Relaxed structures from a DFT study of interstitial Au at the Frank partial of interstitial type in Si (Fd-3m)

They can include metastable forms and reference structures, such as a clean host or a free molecule. Learned potentials proposed many of the starting structures, and made any amorphous part.

The defect in the dipole's cell (AuSi624, charge +1), relaxed in r2SCAN:
625
Lattice="20.0514 -20.3168 -0.0005 20.2121 20.3168 -0.0013 0 0 15.3992" pbc="T T T"
Si 25.355 -12.402 0.02
Si 18.641 -9.765 0.018
Si 14.132 -9.139 0.003
Si 20.889 -9.026 0.038
Si 14.14 -6.753 0.042
Si 27.9 3.376 0.05
Si 25.551 6.83 0.038
Si 18.798 9.022 0.036
Si 25.573 9.217 0.002
Si 21.044 9.777 0.015
Si 14.34 12.39 0.021
Si 25.369 -10.061 0.057
Si 27.655 -9.539 0.101
Si 27.654 -7.159 0.117
Si 20.905 -6.679 0.078
Si 29.927 -6.611 0.136
Si 23.182 -6.011 0.098
Si 16.374 -5.891 0.066
Si 23.208 -3.645 0.136
Si 16.384 -3.513 0.117
Si 11.8 -2.806 0.12
Si 18.662 -2.736 0.127
Si 21.033 2.753 0.124
Si 23.306 3.547 0.111
Si 16.452 3.603 0.137
Si 23.326 5.93 0.059
Si 16.496 5.978 0.097
Si 9.777 6.554 0.131
Si 18.773 6.671 0.075
Si 12.043 7.132 0.118
Si 12.042 9.51 0.102
Si 14.325 10.047 0.057
Si 29.957 -4.226 0.191
Si 25.492 -2.981 0.168
Si 18.71 -0.365 0.19
Si 20.985 0.38 0.191
Si 14.166 2.892 0.166
Si 9.757 4.16 0.176
Si 25.441 -0.581 0.281
Si 14.175 0.473 0.278
Si 11.913 -0.293 0.425
Si 27.76 -0.277 0.505
Si 8.297 -1.332 1.472
Si 31.368 1.345 1.494
Si 6.009 -1.131 1.597
Si 33.661 1.145 1.619
Si 33.761 -1.117 1.689
Si 5.949 1.129 1.655
Si 3.838 1.957 1.74
Si 37.802 1.98 1.739
Si 22.085 18.355 1.733
Si 19.738 -19.146 1.754
Si 17.558 -15.995 1.839
Si 6.384 -4.755 1.841
Si 8.503 -3.626 1.84
Si 35.865 -1.951 1.755
Si 31.181 3.662 1.826
Si 33.306 4.788 1.839
Si 22.127 16.015 1.835
Si 19.938 19.161 1.754
Si 24.115 -16.062 1.87
Si 19.753 -15.205 1.856
Si 26.441 -13.257 1.944
Si 13.085 -13.198 1.868
Si 19.751 -12.875 1.898
Si 15.267 -12.227 1.89
Si 21.986 -12.151 1.919
Si 15.273 -9.868 1.926
Si 10.812 -9.554 1.892
Si 17.502 -9.018 1.947
Si 10.855 -7.178 1.888
Si 33.338 -4.75 1.906
Si 35.629 -4.25 1.873
Si 6.36 4.736 1.898
Si 28.845 7.251 1.892
Si 22.193 9.041 1.943
Si 28.884 9.625 1.894
Si 24.416 9.912 1.924
Si 17.706 12.154 1.919
Si 24.427 12.266 1.886
Si 19.938 12.887 1.896
Si 13.258 13.242 1.949
Si 26.612 13.238 1.865
Si 19.935 15.218 1.855
Si 28.741 -10.453 2.031
Si 22.005 -9.818 1.961
Si 24.281 -9.198 1.985
Si 31.01 -7.524 2.049
Si 24.3 -6.838 2.022
Si 17.516 -6.656 1.988
Si 26.584 -6.234 2.049
Si 12.979 -6.022 1.971
Si 19.778 -5.886 2.007
Si 12.967 -3.588 2.035
Si 19.809 -3.522 2.048
Si 15.229 -2.734 2.049
Si 24.471 2.746 2.028
Si 19.883 3.532 2.045
Si 19.916 5.896 2.003
Si 26.717 6.09 1.968
Si 13.11 6.201 2.046
Si 22.176 6.678 1.983
Si 15.389 6.823 2.019
Si 8.694 7.487 2.041
Si 15.412 9.185 1.985
Si 17.685 9.818 1.959
Si 10.959 10.42 2.033
Si 26.614 -3.833 2.092
Si 22.097 -2.797 2.067
Si 22.124 -0.416 2.121
Si 17.571 0.422 2.122
Si 17.596 2.798 2.065
Si 10.792 3.154 2.135
Si 26.716 3.647 2.062
Si 13.071 3.796 2.081
Si 28.906 -3.237 2.161
Si 15.304 -0.34 2.175
Si 24.394 0.342 2.179
Si 10.876 0.719 2.425
Si 28.857 -0.826 2.557
Si 8.823 -0.063 3.335
Si 30.892 0.071 3.372
Si 5.031 -1.919 3.544
Si 32.555 -1.6 3.6
Si 2.877 -1.153 3.649
Si 7.148 1.598 3.575
Si 34.645 1.942 3.561
Si 20.75 -18.342 3.683
Si 36.851 -1.142 3.679
Si 2.838 1.158 3.664
Si 36.8 1.171 3.655
Si 18.935 18.356 3.687
Si 20.828 -16.001 3.776
Si 23.045 -15.265 3.798
Si 16.465 -15.226 3.769
Si 23.076 -12.953 3.841
Si 16.432 -12.904 3.81
Si 18.644 -12.099 3.827
Si 11.957 -10.221 3.816
Si 9.707 -6.527 3.803
Si 5.179 -4.207 3.756
Si 9.726 -4.139 3.788
Si 32.252 -3.887 3.824
Si 7.444 3.881 3.82
Si 29.972 4.178 3.782
Si 34.508 4.234 3.756
Si 29.993 6.572 3.8
Si 32.127 7.731 3.795
Si 25.577 9.206 3.85
Si 27.737 10.273 3.818
Si 21.05 12.117 3.824
Si 27.782 12.634 3.796
Si 23.259 12.933 3.806
Si 16.617 12.956 3.842
Si 16.646 15.269 3.8
Si 23.223 15.253 3.766
Si 18.859 16.014 3.776
Si 25.356 -12.4 3.87
Si 25.371 -10.059 3.908
Si 18.648 -9.759 3.868
Si 14.118 -9.158 3.853
Si 20.896 -9.014 3.889
Si 14.133 -6.767 3.892
Si 20.919 -6.664 3.928
Si 23.199 -5.98 3.948
Si 16.368 -5.898 3.917
Si 23.331 5.917 3.907
Si 16.496 5.978 3.947
Si 18.774 6.67 3.924
Si 25.557 6.815 3.889
Si 18.798 9.021 3.886
Si 21.044 9.776 3.864
Si 14.324 10.047 3.909
Si 14.341 12.39 3.874
Si 27.657 -9.537 3.953
Si 27.656 -7.158 3.972
Si 29.925 -6.595 3.99
Si 29.948 -4.208 4.05
Si 23.24 -3.604 3.989
Si 16.381 -3.518 3.967
Si 25.526 -2.9 4.019
Si 11.799 -2.807 3.97
Si 18.658 -2.74 3.977
Si 18.71 -0.368 4.038
Si 20.986 0.376 4.038
Si 21.04 2.749 3.97
Si 27.913 2.824 3.966
Si 14.166 2.891 4.014
Si 23.321 3.531 3.956
Si 16.451 3.603 3.986
Si 9.757 4.16 4.025
Si 9.778 6.554 3.981
Si 12.043 7.131 3.969
Si 12.042 9.51 3.954
Si 25.519 -0.476 4.133
Si 14.174 0.472 4.127
Si 11.913 -0.294 4.274
Si 27.774 0.297 4.312
Si 8.297 -1.332 5.322
Si 6.01 -1.13 5.446
Si 31.388 1.351 5.357
Si 33.743 -1.116 5.53
Si 5.947 1.13 5.505
Si 33.676 1.147 5.468
Si 19.739 -19.144 5.606
Si 35.851 -1.949 5.601
Si 3.835 1.957 5.591
Si 37.804 1.982 5.591
Si 22.086 18.359 5.585
Si 19.939 19.163 5.608
Si 24.116 -16.062 5.72
Si 17.558 -15.993 5.688
Si 19.753 -15.203 5.706
Si 13.082 -13.202 5.717
Si 19.753 -12.872 5.748
Si 15.265 -12.227 5.738
Si 10.809 -9.565 5.739
Si 10.855 -7.186 5.736
Si 6.383 -4.754 5.691
Si 35.628 -4.249 5.722
Si 8.502 -3.625 5.689
Si 31.19 3.655 5.687
Si 6.36 4.737 5.748
Si 33.307 4.788 5.69
Si 28.84 7.224 5.733
Si 28.887 9.604 5.736
Si 24.427 12.263 5.734
Si 19.937 12.887 5.745
Si 26.61 13.239 5.715
Si 19.936 15.218 5.704
Si 22.126 16.02 5.682
Si 26.441 -13.256 5.794
Si 21.988 -12.147 5.769
Si 15.273 -9.87 5.775
Si 22.009 -9.812 5.81
Si 24.285 -9.189 5.834
Si 17.501 -9.018 5.796
Si 17.517 -6.656 5.837
Si 12.977 -6.027 5.82
Si 33.335 -4.74 5.752
Si 26.721 6.057 5.807
Si 22.177 6.673 5.828
Si 22.194 9.037 5.79
Si 15.412 9.184 5.834
Si 17.685 9.818 5.808
Si 24.417 9.906 5.769
Si 17.707 12.153 5.768
Si 13.255 13.25 5.797
Si 28.742 -10.452 5.88
Si 31.008 -7.515 5.897
Si 24.306 -6.826 5.87
Si 26.588 -6.213 5.895
Si 19.78 -5.884 5.856
Si 26.624 -3.804 5.933
Si 12.966 -3.591 5.884
Si 19.81 -3.521 5.897
Si 22.098 -2.791 5.915
Si 15.227 -2.736 5.898
Si 24.47 2.748 5.891
Si 17.596 2.797 5.912
Si 19.884 3.53 5.891
Si 26.728 3.613 5.874
Si 13.071 3.793 5.93
Si 19.916 5.894 5.851
Si 13.111 6.197 5.894
Si 15.389 6.821 5.868
Si 8.694 7.487 5.891
Si 10.958 10.426 5.883
Si 28.902 -3.162 5.99
Si 22.122 -0.414 5.971
Si 15.302 -0.341 6.024
Si 17.567 0.421 5.969
Si 24.388 0.35 6.024
Si 10.792 3.153 5.984
Si 28.817 -0.718 6.306
Si 10.877 0.718 6.275
Si 8.824 -0.063 7.184
Si 30.863 0.075 7.218
Si 5.033 -1.916 7.394
Si 32.538 -1.59 7.445
Si 7.148 1.598 7.423
Si 34.646 1.941 7.415
Si 20.747 -18.341 7.537
Si 2.878 -1.153 7.5
Si 36.841 -1.143 7.526
Si 2.835 1.158 7.517
Si 36.801 1.171 7.507
Si 18.928 18.356 7.536
Si 20.829 -16 7.626
Si 23.046 -15.264 7.647
Si 16.466 -15.225 7.619
Si 9.707 -6.53 7.65
Si 5.177 -4.204 7.604
Si 9.726 -4.141 7.636
Si 29.966 4.177 7.633
Si 34.51 4.233 7.606
Si 29.989 6.569 7.648
Si 32.124 7.729 7.643
Si 27.783 12.628 7.641
Si 23.254 12.941 7.647
Si 16.647 15.269 7.648
Si 23.22 15.259 7.611
Si 18.86 16.013 7.625
Si 23.077 -12.952 7.69
Si 16.431 -12.904 7.658
Si 25.357 -12.398 7.719
Si 18.644 -12.099 7.676
Si 11.956 -10.224 7.665
Si 18.648 -9.759 7.717
Si 14.117 -9.16 7.702
Si 20.897 -9.013 7.737
Si 14.133 -6.768 7.741
Si 32.251 -3.879 7.673
Si 7.444 3.88 7.669
Si 25.558 6.804 7.722
Si 18.797 9.021 7.734
Si 25.577 9.199 7.692
Si 21.042 9.776 7.71
Si 27.739 10.264 7.659
Si 21.048 12.117 7.672
Si 14.341 12.391 7.72
Si 16.618 12.955 7.691
Si 25.372 -10.055 7.756
Si 27.658 -9.531 7.8
Si 27.655 -7.15 7.815
Si 20.92 -6.662 7.777
Si 29.92 -6.572 7.83
Si 23.2 -5.977 7.797
Si 16.368 -5.898 7.765
Si 23.24 -3.6 7.837
Si 16.38 -3.519 7.816
Si 11.799 -2.808 7.819
Si 18.657 -2.74 7.825
Si 21.033 2.75 7.821
Si 27.898 2.832 7.813
Si 23.309 3.537 7.805
Si 16.452 3.601 7.835
Si 23.327 5.919 7.758
Si 16.495 5.976 7.795
Si 9.778 6.553 7.83
Si 18.772 6.67 7.772
Si 12.044 7.127 7.815
Si 12.044 9.504 7.797
Si 14.325 10.048 7.756
Si 29.94 -4.171 7.875
Si 25.526 -2.893 7.863
Si 18.703 -0.368 7.886
Si 20.974 0.378 7.882
Si 14.166 2.89 7.864
Si 9.757 4.158 7.875
Si 25.514 -0.47 7.978
Si 14.175 0.471 7.977
Si 11.914 -0.294 8.124
Si 27.77 0.305 8.148
Si 8.298 -1.331 9.17
Si 31.38 1.354 9.206
Si 6.011 -1.131 9.297
Si 33.668 1.146 9.319
Si 35.84 -1.948 9.449
Si 33.729 -1.117 9.378
Si 5.949 1.129 9.354
Si 3.838 1.957 9.44
Si 37.795 1.981 9.447
Si 22.086 18.356 9.434
Si 19.732 -19.145 9.459
Si 17.56 -15.994 9.537
Si 6.383 -4.752 9.536
Si 8.503 -3.624 9.537
Si 31.191 3.659 9.532
Si 33.31 4.791 9.539
Si 22.127 16.016 9.534
Si 19.939 19.162 9.455
Si 24.115 -16.062 9.569
Si 19.755 -15.204 9.555
Si 26.441 -13.258 9.642
Si 13.084 -13.199 9.564
Si 19.753 -12.873 9.596
Si 15.266 -12.226 9.586
Si 21.988 -12.148 9.618
Si 15.273 -9.869 9.623
Si 10.81 -9.561 9.587
Si 17.502 -9.017 9.644
Si 10.855 -7.183 9.584
Si 33.339 -4.742 9.596
Si 35.63 -4.25 9.569
Si 6.36 4.736 9.597
Si 28.841 7.232 9.58
Si 22.19 9.042 9.637
Si 28.886 9.611 9.583
Si 24.406 9.928 9.598
Si 17.707 12.153 9.618
Si 24.422 12.278 9.572
Si 19.939 12.887 9.594
Si 13.256 13.248 9.643
Si 26.609 13.243 9.557
Si 19.936 15.218 9.554
Si 28.741 -10.454 9.726
Si 22.008 -9.813 9.659
Si 24.284 -9.191 9.683
Si 31.011 -7.53 9.723
Si 24.305 -6.828 9.717
Si 17.517 -6.656 9.686
Si 26.587 -6.217 9.742
Si 12.978 -6.025 9.668
Si 19.778 -5.885 9.704
Si 12.966 -3.59 9.733
Si 19.808 -3.522 9.746
Si 15.227 -2.735 9.748
Si 24.455 2.752 9.742
Si 19.88 3.532 9.741
Si 26.703 3.639 9.7
Si 19.912 5.896 9.7
Si 26.713 6.082 9.655
Si 13.111 6.199 9.745
Si 22.171 6.678 9.676
Si 15.389 6.822 9.718
Si 8.694 7.485 9.739
Si 15.413 9.184 9.682
Si 17.685 9.817 9.658
Si 10.96 10.416 9.721
Si 26.62 -3.808 9.775
Si 28.9 -3.172 9.836
Si 22.094 -2.793 9.762
Si 22.104 -0.415 9.815
Si 17.57 0.421 9.821
Si 17.594 2.797 9.763
Si 10.792 3.153 9.834
Si 13.072 3.795 9.78
Si 15.304 -0.341 9.875
Si 24.36 0.352 9.856
Si 28.835 -0.715 10.147
Si 10.877 0.719 10.124
Si 8.825 -0.064 11.034
Si 30.86 0.087 11.08
Si 5.034 -1.92 11.243
Si 32.523 -1.593 11.297
Si 2.879 -1.154 11.349
Si 7.15 1.598 11.274
Si 34.623 1.94 11.275
Si 20.751 -18.342 11.384
Si 36.843 -1.143 11.369
Si 2.838 1.157 11.365
Si 36.784 1.17 11.363
Si 18.929 18.355 11.383
Si 20.828 -16.002 11.476
Si 23.045 -15.266 11.497
Si 16.47 -15.226 11.466
Si 23.075 -12.955 11.54
Si 16.432 -12.904 11.506
Si 18.644 -12.1 11.525
Si 11.959 -10.213 11.513
Si 9.707 -6.523 11.497
Si 5.18 -4.208 11.455
Si 9.726 -4.136 11.485
Si 32.26 -3.889 11.519
Si 7.444 3.881 11.519
Si 29.981 4.202 11.478
Si 34.514 4.235 11.453
Si 29.998 6.593 11.496
Si 25.527 6.876 11.536
Si 32.133 7.741 11.49
Si 25.561 9.248 11.522
Si 27.736 10.284 11.501
Si 21.05 12.118 11.523
Si 27.782 12.643 11.486
Si 23.26 12.932 11.502
Si 16.617 12.956 11.54
Si 16.645 15.27 11.498
Si 23.223 15.252 11.464
Si 18.859 16.013 11.475
Si 25.355 -12.403 11.568
Si 25.368 -10.063 11.604
Si 18.647 -9.76 11.566
Si 27.654 -9.543 11.648
Si 14.12 -9.155 11.55
Si 20.895 -9.016 11.586
Si 14.135 -6.764 11.59
Si 20.916 -6.666 11.625
Si 23.195 -5.986 11.645
Si 16.369 -5.896 11.614
Si 23.32 5.931 11.606
Si 16.496 5.978 11.646
Si 18.773 6.671 11.623
Si 18.798 9.021 11.585
Si 12.042 9.51 11.648
Si 21.044 9.777 11.562
Si 14.325 10.046 11.605
Si 14.341 12.389 11.567
Si 27.651 -7.165 11.659
Si 29.926 -6.627 11.657
Si 29.961 -4.252 11.67
Si 23.231 -3.61 11.684
Si 16.381 -3.517 11.666
Si 25.516 -2.913 11.705
Si 11.8 -2.805 11.668
Si 18.659 -2.738 11.675
Si 18.708 -0.366 11.74
Si 20.983 0.38 11.739
Si 21.03 2.753 11.671
Si 14.166 2.892 11.715
Si 27.885 2.922 11.657
Si 23.304 3.543 11.658
Si 16.451 3.603 11.686
Si 9.757 4.159 11.725
Si 9.778 6.554 11.679
Si 12.043 7.131 11.666
Si 25.457 -0.49 11.806
Si 14.175 0.472 11.828
Si 27.685 0.281 11.927
Si 11.914 -0.293 11.974
Si 8.298 -1.332 13.021
Si 6.011 -1.132 13.146
Si 31.325 1.345 13.089
Si 33.735 -1.118 13.219
Si 5.949 1.129 13.204
Si 33.634 1.147 13.179
Si 19.738 -19.146 13.305
Si 35.847 -1.946 13.294
Si 3.838 1.956 13.29
Si 37.802 1.98 13.291
Si 22.086 18.354 13.283
Si 19.939 19.161 13.303
Si 24.115 -16.062 13.419
Si 17.557 -15.996 13.388
Si 19.752 -15.206 13.405
Si 13.089 -13.19 13.411
Si 19.749 -12.876 13.447
Si 15.271 -12.223 13.435
Si 10.816 -9.544 13.435
Si 10.857 -7.171 13.433
Si 6.384 -4.755 13.389
Si 33.337 -4.751 13.447
Si 35.627 -4.248 13.42
Si 8.503 -3.626 13.389
Si 31.198 3.678 13.383
Si 6.36 4.736 13.447
Si 33.319 4.797 13.385
Si 28.852 7.281 13.42
Si 28.888 9.646 13.426
Si 24.427 12.266 13.433
Si 19.939 12.887 13.445
Si 26.612 13.238 13.412
Si 19.935 15.218 13.404
Si 22.128 16.014 13.384
Si 26.441 -13.257 13.493
Si 21.984 -12.153 13.468
Si 15.275 -9.865 13.472
Si 22.002 -9.82 13.509
Si 24.279 -9.204 13.532
Si 17.503 -9.016 13.494
Si 17.518 -6.654 13.535
Si 12.981 -6.019 13.518
Si 26.651 3.835 13.505
Si 26.684 6.222 13.46
Si 22.173 6.682 13.53
Si 22.193 9.043 13.491
Si 15.412 9.185 13.533
Si 17.685 9.818 13.508
Si 24.416 9.911 13.467
Si 17.707 12.153 13.468
Si 13.257 13.241 13.492
Si 28.741 -10.454 13.578
Si 31.009 -7.522 13.585
Si 24.293 -6.845 13.566
Si 26.576 -6.244 13.588
Si 19.78 -5.884 13.554
Si 26.602 -3.843 13.618
Si 12.967 -3.586 13.583
Si 19.81 -3.519 13.596
Si 28.923 -3.371 13.633
Si 22.099 -2.792 13.614
Si 15.229 -2.733 13.598
Si 17.595 2.799 13.614
Si 24.464 2.778 13.594
Si 19.881 3.533 13.594
Si 13.071 3.796 13.63
Si 19.914 5.897 13.552
Si 13.11 6.2 13.595
Si 15.389 6.823 13.568
Si 8.694 7.486 13.589
Si 10.958 10.421 13.578
Si 22.125 -0.408 13.674
Si 15.304 -0.339 13.725
Si 17.57 0.423 13.672
Si 24.397 0.357 13.724
Si 10.792 3.154 13.684
Si 10.877 0.719 13.974
Si 28.949 -1.032 14.074
Au 28.159 1.397 14.151
Si 8.824 -0.064 14.884
Si 30.894 0.001 14.948
Si 5.033 -1.92 15.093
Si 7.149 1.597 15.124
Si 34.636 1.939 15.113
Si 20.752 -18.342 15.233
Si 32.59 -1.626 15.16
Si 2.878 -1.154 15.198
Si 36.843 -1.144 15.219
Si 2.839 1.157 15.214
Si 36.794 1.169 15.204
Si 18.929 18.356 15.232
Si 20.828 -16.001 15.326
Si 23.045 -15.266 15.347
Si 16.465 -15.228 15.319
Si 5.18 -4.208 15.305
Si 9.726 -4.138 15.337
Si 34.508 4.232 15.306
Si 30.052 4.369 15.32
Si 30.035 6.707 15.347
Si 32.167 7.792 15.342
Si 27.783 12.635 15.343
Si 16.645 15.271 15.348
Si 23.223 15.252 15.315
Si 18.859 16.013 15.325
Si 23.075 -12.954 15.39
Si 16.428 -12.907 15.358
Si 18.64 -12.104 15.376
Si 11.973 -10.179 15.364
Si 9.708 -6.526 15.351
Si 32.261 -3.905 15.374
Si 7.444 3.881 15.369
Si 27.74 10.273 15.364
Si 21.05 12.118 15.374
Si 23.26 12.933 15.355
Si 16.616 12.956 15.39
